First-principles data

According to r2SCAN meta-GGA, amorphous InGaZnO4 of low density (5.53 g/cm³) (defect-free) (remark: such values missed their lab check; a learned potential made the glass) has a mean absolute ¹⁷O quadrupolar coupling constant C_Q averaged over 8 quenched samples of 3.87 MHz, a mean ¹⁷O QCC magnitude (C_Q, lowest of 8 quenched configurations) of 3.72 MHz, a mean absolute C_Q(¹⁷O), max. of 8 quenched samples of 4.01 MHz, a scatter (1σ) of the mean size of the quadrupole coupling C_Q of ¹⁷O (over 8 quenched samples) of 0.13 MHz, a mean size of the quadrupole coupling C_Q of ⁶⁷Zn (mean over 8 quenched samples) of 23.7 MHz and a mean size of the quadrupole coupling C_Q of ⁶⁷Zn (lowest of 8 quenched samples) of 21.3 MHz.